Computed values

At the PBEsol ΔSCF on r2SCAN geometries level, a sulfur vacancy in 2H-molybdenum disulfide (2H polytype, at the measured lattice, charge 0, atom: Mo with 5 S at 2.36 to 2.39 Å, 2.4 Å from the defect) (remark: such values missed their lab check, which had only other elements; less sure, as charge may have moved towards the hole) shows a Mo 3d binding energy shift with respect to the pristine bulk of -0.14 eV.